Simulation summary

[r2SCAN+SOC] CrCoIr2 (space group Cmcm): MCA constant = 1.29 MJ/m³, magnetocrystalline anisotropy energy = 0.21 meV per magnetic atom
[r2SCAN+SOC] Sc5Co2Pt (space group I4/mcm): MCA constant = -2.49 MJ/m³, magnetocrystalline anisotropy energy = -1.2 meV per magnetic atom
[r2SCAN+SOC] TiV4Si3 (space group I4/mcm): MCA constant = 0.16 MJ/m³, magnetocrystalline anisotropy energy = 0.027 meV per magnetic atom
[r2SCAN+SOC] NiPt5 (space group C2/m): MCA constant = 0.63 MJ/m³, magnetocrystalline anisotropy energy = 0.35 meV per magnetic atom, anisotropy field = 4.7 T, magnetic hardness parameter = 2.66, upper limit of the energy product = 22 kJ/m³
[r2SCAN+SOC] KNa2MnS4 (space group I-42m): MCA constant = -0.0016 MJ/m³, magnetocrystalline anisotropy energy = -0.0020 meV per magnetic atom
[r2SCAN+SOC] Ni6PdCu5 (space group Immm): MCA constant = 0.0027 MJ/m³, magnetocrystalline anisotropy energy = 0.0004 meV per magnetic atom
[r2SCAN+SOC] ScMn2Pd9 (space group P4/mmm): MCA constant = -0.096 MJ/m³, magnetocrystalline anisotropy energy = -0.054 meV per magnetic atom
[r2SCAN+SOC] VCrIrPt (space group Pmmm): MCA constant = 0.57 MJ/m³, magnetocrystalline anisotropy energy = 0.099 meV per magnetic atom, anisotropy field = 4.6 T, magnetic hardness parameter = 2.70, upper limit of the energy product = 20 kJ/m³
[r2SCAN+SOC] Ni4PtGa (space group Imma): MCA constant = 0.34 MJ/m³, magnetocrystalline anisotropy energy = 0.077 meV per magnetic atom, anisotropy field = 2.3 T, magnetic hardness parameter = 1.77, upper limit of the energy product = 28 kJ/m³
[r2SCAN+SOC] Ni2Zn (space group P2/m): MCA constant = 0.081 MJ/m³, magnetocrystalline anisotropy energy = 0.017 meV per magnetic atom, anisotropy field = 0.92 T, magnetic hardness parameter = 1.44
[r2SCAN+SOC] Fe4AgAl5 (space group P4/mmm): MCA constant = 0.31 MJ/m³, magnetocrystalline anisotropy energy = 0.062 meV per magnetic atom
[r2SCAN+SOC] MnNiRhGe (space group I-4m2): MCA constant = 0.25 MJ/m³, magnetocrystalline anisotropy energy = 0.079 meV per magnetic atom, anisotropy field = 0.63 T, magnetic hardness parameter = 0.56, upper limit of the energy product = 195 kJ/m³
[r2SCAN+SOC] CrRu3P2 (space group Pmc2_1): MCA constant = 0.40 MJ/m³, magnetocrystalline anisotropy energy = 0.20 meV per magnetic atom
[r2SCAN+SOC] VAs (space group Cmcm): MCA constant = 0.025 MJ/m³, magnetocrystalline anisotropy energy = 0.0046 meV per magnetic atom
[r2SCAN+SOC] Co4Ni3 (space group P63/m): MCA constant = -0.044 MJ/m³, magnetocrystalline anisotropy energy = -0.0029 meV per magnetic atom
[r2SCAN+SOC] Na14Mn2O9 (space group P-3): MCA constant = -0.0001 MJ/m³, magnetocrystalline anisotropy energy = -0.0001 meV per magnetic atom
[r2SCAN+SOC] Ti4Co5Ni (space group P4/mmm): MCA constant = -0.047 MJ/m³, magnetocrystalline anisotropy energy = -0.0062 meV per magnetic atom
[r2SCAN+SOC] ScIn2VO6 (space group R3): MCA constant = -0.14 MJ/m³, magnetocrystalline anisotropy energy = -0.10 meV per magnetic atom
[r2SCAN+SOC] Ti4MnFe (space group P4/mmm): MCA constant = -0.19 MJ/m³, magnetocrystalline anisotropy energy = -0.034 meV per magnetic atom
[r2SCAN+SOC] Ti8CoNi3 (space group P4/mmm): MCA constant = -0.025 MJ/m³, magnetocrystalline anisotropy energy = -0.027 meV per magnetic atom
[r2SCAN+SOC] ScTi3Co4 (space group P4/mmm): MCA constant = -0.034 MJ/m³, magnetocrystalline anisotropy energy = -0.0059 meV per magnetic atom
[r2SCAN+SOC] Fr2AgMoCl6 (space group Fm-3m): MCA constant = -0.0007 MJ/m³, magnetocrystalline anisotropy energy = -0.0013 meV per magnetic atom
[r2SCAN+SOC] C4H14MnN8O6 (space group P-1): MCA constant = 0.0080 MJ/m³, magnetocrystalline anisotropy energy = 0.015 meV per magnetic atom
[r2SCAN+SOC] Mn4InSnC2 (space group P-6m2): MCA constant = 0.56 MJ/m³, magnetocrystalline anisotropy energy = 0.093 meV per magnetic atom
[r2SCAN+SOC] MnPdPt4As (space group P4/mmm): MCA constant = 0.18 MJ/m³
[r2SCAN+SOC] LuMn6Ge6 (space group P6/mmm): MCA constant = -0.33 MJ/m³, magnetocrystalline anisotropy energy = -0.063 meV per magnetic atom
[r2SCAN+SOC] FeCo3 (space group Pmma): MCA constant = 0.094 MJ/m³, magnetocrystalline anisotropy energy = 0.0065 meV per magnetic atom, upper limit of the energy product = 178 kJ/m³
[r2SCAN+SOC] FeIr6Ga (space group P4/mmm): MCA constant = -14.3 MJ/m³, magnetocrystalline anisotropy energy = -10 meV per magnetic atom
[r2SCAN+SOC] Ta6WFe5 (space group Cmmm): MCA constant = 1.03 MJ/m³, magnetocrystalline anisotropy energy = 0.23 meV per magnetic atom, anisotropy field = 8.9 T
[r2SCAN+SOC] Ta8Mn (space group I4/mmm): MCA constant = -1.28 MJ/m³, magnetocrystalline anisotropy energy = -1.3 meV per magnetic atom
[r2SCAN+SOC] MnAu4 (space group C2/m): MCA constant = 0.11 MJ/m³, magnetocrystalline anisotropy energy = 0.062 meV per magnetic atom, anisotropy field = 0.49 T, magnetic hardness parameter = 0.64, upper limit of the energy product = 70 kJ/m³; vs expt.: MnAu4 (Ni4Mo type (ordered), I4/m): magnetic anisotropy constant = 0.3 MJ/m³ (single crystal, 0 K, uniaxial, easy axis c, at absolute zero, twinned crystal, torque method)
[r2SCAN+SOC] FePd2Au (space group R3m): MCA constant = -0.14 MJ/m³, magnetocrystalline anisotropy energy = -0.054 meV per magnetic atom